Simulation summary

Compound	Symmetry	Theory	Result
X2-Lu2SiO5	-	r2SCAN	electron density-of-states effective mass 0.47 mₑ; 300 K effective density of conduction-band states NC 8.2e+18 per cm³; CB1–CB2 separation 0.96 eV; effective mass of holes 4.0 mₑ; mh* (DOS) 9.7 mₑ; NV (300 K) 7.5e+20 per cm³
LiAc2TaS6	R-3	r2SCAN	electron density-of-states effective mass 2.7 mₑ; 300 K effective density of conduction-band states NC 1.1e+20 per cm³; CB1–CB2 separation 0.12 eV; effective mass of holes 0.50 mₑ; mh* (DOS) 0.54 mₑ; NV (300 K) 1e+19 per cm³
Tl2SrPu3O12	C2/m	r2SCAN	electron density-of-states effective mass 10 mₑ; 300 K effective density of conduction-band states NC 8.4e+20 per cm³; E(next same-spin CB) − E(lowest CB) 0.00 eV; effective mass of holes 8.1 mₑ; mh* (DOS) 6.2 mₑ; NV (300 K) 3.9e+20 per cm³
SrRhOsO6	P312	r2SCAN	electron density-of-states effective mass 3.4 mₑ; 300 K effective density of conduction-band states NC 1.6e+20 per cm³; E(next same-spin CB) − E(lowest CB) 0.00 eV; effective mass of holes 12 mₑ; mh* (DOS) 13 mₑ; NV (300 K) 1.2e+21 per cm³